crystal, system, functional, remark, NQCC C_Q for ¹⁷O [MHz], asymmetry parameter η of the electric field gradient tensor
amorphous InGaZnO4, "O atom (bonded to 1 In and 2 Ga; 2.70 Å from the defect) at interstitial H (charge -1; as H on metal; nearest metals Ga at 1.8 Å, In at 1.9 Å, Ga at 2.7 Å, Zn at 3.0 Å and In at 3.1 Å)", r2SCAN, such values missed their lab check; a learned potential made the glass; usually not the lowest form at this charge, 4.87, 0.57